Compound; Space group; Case; Theory; Result
Sc3FeGa3Ge2; P-62m; -; PBEsol+DMFT; "maximum dynamically screened moment of a d shell in the paramagnetic state 0.361 μ_B; max. instantaneous d moment 1.757 μ_B; quasi-particle mass in units of the bare band mass 1.171"
ZnNi5; Cmmm; +3% uniaxial strain along [100], other dimensions held; PBEsol+DMFT; "maximum dynamically screened moment of a d shell in the paramagnetic state 0.267 μ_B; max. instantaneous d moment 1.017 μ_B; quasi-particle mass in units of the bare band mass 2.147"
AgCu2GaS4; Pmn2_1, no. 31; -3% uniaxial strain along [001]; PBEsol+DMFT; "maximum dynamically screened moment of a d shell in the paramagnetic state 0.031 μ_B; max. instantaneous d moment 0.467 μ_B; quasi-particle mass in units of the bare band mass 1.016"
Al2Nb2C3; C2/m, no. 12; -; PBEsol+DMFT; "maximum dynamically screened moment of a d shell in the paramagnetic state 0.057 μ_B; max. instantaneous d moment 1.677 μ_B; quasi-particle mass in units of the bare band mass 1.062"
HfFe5; F-43m, no. 216; +1% biaxial strain in the (001) plane; PBEsol+DMFT; "maximum dynamically screened moment of a d shell in the paramagnetic state 2.352 μ_B; max. instantaneous d moment 2.663 μ_B"
Ni2CrS4; I-42m, no. 121; -; PBEsol+DMFT; "maximum dynamically screened moment of a d shell in the paramagnetic state 0.198 μ_B; max. instantaneous d moment 1.867 μ_B; quasi-particle mass in units of the bare band mass 1.355"
Hf2Pt2Co2ZnGa; P-4m2, no. 115; +0.75% uniaxial strain along [110]; PBEsol+DMFT; "maximum dynamically screened moment of a d shell in the paramagnetic state 0.918 μ_B; max. instantaneous d moment 1.563 μ_B; quasi-particle mass in units of the bare band mass 2.817"
TiMnIrRu; F-43m; -; PBEsol+DMFT; "maximum dynamically screened moment of a d shell in the paramagnetic state 3.690 μ_B; max. instantaneous d moment 3.840 μ_B"
Ta5Ru; Cmmm, no. 65; -; PBEsol+DMFT; "maximum dynamically screened moment of a d shell in the paramagnetic state 0.066 μ_B; max. instantaneous d moment 1.514 μ_B; quasi-particle mass in units of the bare band mass 1.013"
Fe2Ir4Au3; C2/m, no. 12; -; PBEsol+DMFT; "maximum dynamically screened moment of a d shell in the paramagnetic state 2.479 μ_B; max. instantaneous d moment 2.736 μ_B"
ordered Hf0.5Ti0.5TaO4; P2/m, no. 10; at 5 GPa; PBEsol+DMFT; "maximum dynamically screened moment of a d shell in the paramagnetic state 0.848 μ_B; max. instantaneous d moment 1.339 μ_B; quasi-particle mass in units of the bare band mass 2.417"
LiMoPO; Pmma, no. 51; -; PBEsol+DMFT; "maximum dynamically screened moment of a d shell in the paramagnetic state 0.649 μ_B; max. instantaneous d moment 1.849 μ_B; quasi-particle mass in units of the bare band mass 1.609"
LaMnGe; P4/nmm, no. 129; +2% uniaxial strain along [001], other dimensions held; PBEsol+DMFT; "maximum dynamically screened moment of a d shell in the paramagnetic state 2.555 μ_B; max. instantaneous d moment 3.013 μ_B"
TiSeO; P3_1, no. 144; on the lattice of GeSeO; PBEsol+DMFT; "maximum dynamically screened moment of a d shell in the paramagnetic state 0.036 μ_B; max. instantaneous d moment 1.325 μ_B"
Y6Fe4AgAu; I4/mmm, no. 139; -; PBEsol+DMFT; "maximum dynamically screened moment of a d shell in the paramagnetic state 1.165 μ_B; max. instantaneous d moment 2.026 μ_B; quasi-particle mass in units of the bare band mass 2.146"
MnNb2O6; P4_2/mnm, no. 136; on the lattice of CuNb2O6; PBEsol+DMFT; "maximum dynamically screened moment of a d shell in the paramagnetic state 4.754 μ_B; max. instantaneous d moment 4.780 μ_B"
ordered NbMoSe0.5Te3.5; P3m1, no. 156; -; PBEsol+DMFT; "maximum dynamically screened moment of a d shell in the paramagnetic state 0.284 μ_B; max. instantaneous d moment 1.805 μ_B; quasi-particle mass in units of the bare band mass 1.148"
Sc4Co; I4/m; -; PBEsol+DMFT; "maximum dynamically screened moment of a d shell in the paramagnetic state 0.270 μ_B; max. instantaneous d moment 1.433 μ_B; quasi-particle mass in units of the bare band mass 1.105"
NbFe3Te4; P-43m, no. 215; -; PBEsol+DMFT; "maximum dynamically screened moment of a d shell in the paramagnetic state 2.701 μ_B; max. instantaneous d moment 2.828 μ_B"
Cu2YMnSe4; I-42m, no. 121; -; PBEsol+DMFT; "maximum dynamically screened moment of a d shell in the paramagnetic state 4.146 μ_B; max. instantaneous d moment 4.236 μ_B"
CuFeS2; I-4; +1.5% uniaxial strain along [001]; PBEsol+DMFT; "maximum dynamically screened moment of a d shell in the paramagnetic state 2.300 μ_B; max. instantaneous d moment 2.711 μ_B"
Pt7Ni4; P-1; +1% biaxial strain in the (010) plane; PBEsol+DMFT; "maximum dynamically screened moment of a d shell in the paramagnetic state 0.408 μ_B; max. instantaneous d moment 1.059 μ_B; quasi-particle mass in units of the bare band mass 1.638"
CrTa2Se4; C2/m, no. 12; on the lattice of HfTa2Se4; PBEsol+DMFT; "maximum dynamically screened moment of a d shell in the paramagnetic state 4.170 μ_B; max. instantaneous d moment 4.279 μ_B"
Mn2Ni3Zn; P-3m1, no. 164; -; PBEsol+DMFT; "maximum dynamically screened moment of a d shell in the paramagnetic state 3.606 μ_B; max. instantaneous d moment 3.742 μ_B"
La3Co2N6; I4/mmm, no. 139; -; PBEsol+DMFT; "maximum dynamically screened moment of a d shell in the paramagnetic state 0.398 μ_B; max. instantaneous d moment 1.540 μ_B; quasi-particle mass in units of the bare band mass 1.320"
Nb3CrN4; R-3m, no. 166; -; PBEsol+DMFT; "maximum dynamically screened moment of a d shell in the paramagnetic state 2.000 μ_B; max. instantaneous d moment 2.513 μ_B"
RuBi2O6; C2/m, no. 12; +0.8% biaxial strain in the (100) plane; PBEsol+DMFT; "maximum dynamically screened moment of a d shell in the paramagnetic state 0.283 μ_B; max. instantaneous d moment 1.683 μ_B; quasi-particle mass in units of the bare band mass 1.234"
Co5GaC2; Immm, no. 71; +0.5% biaxial strain in the (001) plane; PBEsol+DMFT; "maximum dynamically screened moment of a d shell in the paramagnetic state 0.473 μ_B; max. instantaneous d moment 1.519 μ_B; quasi-particle mass in units of the bare band mass 1.556"
Co4Al3Ge; Pmmm; -3% uniaxial strain along [001], other dimensions held; PBEsol+DMFT; "maximum dynamically screened moment of a d shell in the paramagnetic state 0.252 μ_B; max. instantaneous d moment 1.325 μ_B; quasi-particle mass in units of the bare band mass 1.490"
RhAgIr6; P4/mmm, no. 123; -; PBEsol+DMFT; "maximum dynamically screened moment of a d shell in the paramagnetic state 0.102 μ_B; max. instantaneous d moment 1.303 μ_B; quasi-particle mass in units of the bare band mass 1.019"
Nb6Fe7; R-3m, no. 166; at 8 GPa; PBEsol+DMFT; "maximum dynamically screened moment of a d shell in the paramagnetic state 0.601 μ_B; max. instantaneous d moment 1.875 μ_B; quasi-particle mass in units of the bare band mass 1.600"
ordered ZrTa1.5Nb0.5N; P4mm, no. 99; -1.6% biaxial strain in the (001) plane; PBEsol+DMFT; "maximum dynamically screened moment of a d shell in the paramagnetic state 0.052 μ_B; max. instantaneous d moment 1.717 μ_B; quasi-particle mass in units of the bare band mass 1.014"